First-principles data

| Compound | Symmetry | Method | Remark | Mixing energy relative to Hf6In2N and Hf6Ga2N in the Fm-3m structure [meV/atom] |
|---|---|---|---|---|
| Hf6InGaN | #216 | HSE06 hybrid DFT | doubtful: it includes the strain energy of another functional's geometry | 7.755 |